DFT results

According to r²SCAN molecular dynamics, the recoil ejection of Mo from the surface of initially clean Mo(110) with 1.2 F atoms added per nm² (single MD trajectory, 8.21 eV outward normal recoil of Mo (10 Mo-Mo, 1 Mo-F surface bonds, depth 1.48 Å below the top atom), cell area 0.84 nm², 0 K) has a force pulling the Mo back (at 14.31 fs) of 3.44 eV/Å, a force pulling the Mo back (at 26.78 fs) of 2.76 eV/Å, a force pulling the Mo back (at 43.57 fs) of 2.08 eV/Å, a force pulling the Mo back (at 62.48 fs) of 2.06 eV/Å, a force pulling the Mo back (at 82.1 fs) of 1.82 eV/Å and a force pulling the Mo back (at 108.25 fs) of 1.35 eV/Å.